First-principles data

compound; system; theory; remark; result
amorphous SiO2 with 4.1 OH per nm²; "reaction O-H* + Hf(OtBu)4 → O-Hf(OtBu)3* + tBuOH (Hf(OtBu)4 = tetrakis(tert-butoxo)hafnium) at a full inhibitor layer of (dimethylamino)trimethylsilane (bound by SiMe3(NMe2) + H* → SiC3H9* + C2H7N; 2.8 per nm²), less one molecule per cell,, 1.45 nm² cell, gas at 10 Pa"; transition-state theory on optB88-vdW//r²SCAN+rVV10; "not checked against measurements; one patch of a glass that a learned potential made; the slab has a lower form; with estimated vibrations"; log10 of the desorption rate constant of the gaseous product in s⁻¹ at 250 °C 12.6
amorphous HfO2 with 6.7 OH per nm²; "reaction O-H* + GaMe3 → O-GaMe2* + CH4 (GaMe3 = trimethylgallium) at a full inhibitor layer of aniline (bound by aniline + OH* → C6H6N* + H2O; 4.2 per nm²), 1.19 nm² cell, gas at 10 Pa"; transition-state theory on r²SCAN+rVV10; "not checked against measurements; one patch of a glass that a learned potential made; with estimated vibrations"; "log10 of the desorption rate constant of the gaseous product in s⁻¹ at 250 °C 12.3; base-10 logarithm of the reactive sticking coefficient, 250 °C -15.3"